Simulation summary

DFT-PBE predicts that ordered InP0.75As0.25 [Amm2, No. 38] has a lattice constant a of 4.246 Å, a lattice constant b of 8.489 Å and a lattice constant c of 12.00 Å. MACE-MPA-0 (machine-learned potential) predicts that spinel Co2NiS4 has a formation energy of -0.46 eV per atom. WC predicts that a (010)-oriented surface of ordered Sc0.6Al0.4N [Immm, No. 71] (6.6 Å film) (remark: doubtful: it includes the strain energy of another functional's geometry) has a surface energy of 1.34 J/m². DFT-PBE gives a (010) slab of Pt3Sc2Si2 (about 9 Å thick, with Lu for the outermost Sc) a work function of 3.36 eV.